adsorbate-free Ta (110) facet, surface Ta atom (bonded to 10 Ta, and to 3 C of the adsorbate; 0.2 Å above the adsorbate-free surface's top heavy atom) beside the adsorbed product of the step RuCp2 → Ru(C5H5)* + C5H5*, 0.81 nm⁻² coverage by RPBE ΔSCF on r2SCAN+rVV10 geometries (remark: its lab check passed, but had no case like this; the product may have lower forms) → Ta 4f7/2 core-level binding energy relative to E_F (calibrated against one experimental peak) 22.02 eV, tantalum 4f7/2 core-electron binding energy shift (ΔCEBE) from the same level in the substrate 0.46 eV
bare cubic TaN(100), distorted, surface Ta atom (bonded to 4 N, and to C of the adsorbate; 0.7 Å below the adsorbate-free surface's top heavy atom; one of 2 alike) beside reacted CF (split into C (on N and Ta) and F (on Ta)), coverage 0.65 per nm² by r2SCAN ΔSCF on r2SCAN+rVV10 geometries (remark: its lab check passed, but had no case like this; the thin slab distorts; the surface is metastable, as it has a lower form; the slab is probably too thin, so it may be 0.4 eV off; its calibration, in a metal, may not carry over; other products may be lower) → Ta 4f7/2 core-level binding energy relative to E_F (calibrated against one experimental peak) 23.64 eV